DFT results

| Formula | Symmetry | Case | Theory | Result |
|---|---|---|---|---|
| PbCdSnTe3 (lead cadmium tin telluride) | #44 | (010)-oriented surface, film thickness 12.6 Å | r2SCAN+SOC | electronic DOS in a window of about ±0.2 eV centered on the Fermi energy 0.037 states/eV per atom |
| Hf2Te | - | (100) film, about 8 Å thick, with Ti for the outermost Hf | DFT-PBEsol | electronic DOS in a window of about ±0.2 eV centered on the Fermi energy 1.008 states/eV per atom; spin polarization near EF 1.15 %; maximum spin magnetic moment on a single atom 0.282 μB |
| Au-Cu-In compound AuCuIn | #139 | (001)-oriented surface, film thickness 13.6 Å | hybrid DFT (HSE06) | electronic DOS in a window of about ±0.2 eV centered on the Fermi energy 0.279 states/eV per atom |
| CrMnSe4 (chromium manganese selenide) | #10 | - | HISS | electronic DOS in a window of about ±0.2 eV centered on the Fermi energy 0.217 states/eV per atom; spin polarization near EF 51.49 %; maximum spin magnetic moment on a single atom 3.862 μB |